First-principles data

formula	system	functional	remark	Fermi-level-independent charge state within the band gap of Ge [e]
O-vacancy defect near the interface between GeO2 and Ge(111)	a-GeO2 side, 2.3 Å from interface 1, site with 2 Ge nearest neighbors	HSE06	one site in one model; shallow levels aren't counted	0.00